{"formula": "elemental antimony (Sb)", "sg": "Pmma, No. 51", "xc": "r2SCAN+rVV10", "mean Bader basin volume (Sb) [Å³]": 29.8}